First-principles data

Within r²SCAN, the (321) surface of Ta4VSi3 (I4/mcm) is found to have a workfunction of 4.43 eV.
Within optB86b-vdW, a (0001)-oriented surface of 1T-TiSe2 is found to have a workfunction of 5.52 eV.
A (101)-oriented surface of TiMoN2 (Pnma) was studied in r²SCAN, where its workfunction equals 3.43 eV.
A (111)-oriented surface of V2RuOs (Fm-3m) was studied in r²SCAN, where its workfunction equals 4.19 eV.
The (116) surface of LuFe2Si2 (I4/mmm) was studied in r²SCAN, where its workfunction equals 4.18 eV.
The (101) surface of Ni8ZnSi2 (Immm) (no spin) was studied in r²SCAN, where its workfunction equals 4.54 eV.
Within r²SCAN, a (01-11)-oriented surface of delta-Pd2Al3 (P-3m1) is found to have a workfunction of 4.42 eV.
A (100)-oriented surface of Sr2Pd6Ge (C2/m) was studied in r²SCAN, where its workfunction equals 3.44 eV.
The (011) surface of Nd2Co2Ga (Immm) was studied in r²SCAN, where its workfunction equals 2.70 eV.
A (100)-oriented surface of Hf6Zr3N (Cmc21) was studied in r2SCAN+rVV10, where its workfunction equals 3.18 eV.
Within r²SCAN, a (0001)-oriented surface of TaV2C2 (R-3m) is found to have a workfunction of 4.46 eV.
A (021)-oriented surface of YbAu3 (Pmmn) was studied in GGA-PBEsol, where its workfunction equals 4.00 eV.